DFT results

monoclinic HfO2 (space group No. 14), Ta atom occupying a Hf lattice site adjacent to a S atom occupying an O lattice site (Ta_{Hf}–S_{O}), charge -1, spin 1, on the O site with 3 Hf at a mean 2.08 Å, about C1 symmetry, nucleus: Hf with 6 O at 2.03 to 2.26 Å and 1 S at 2.53 Å, 3.49 Å from the atom with the most spin by DD-PBE0 on HSE06 geometries → Voronoi spin population of the atom 0.014 electrons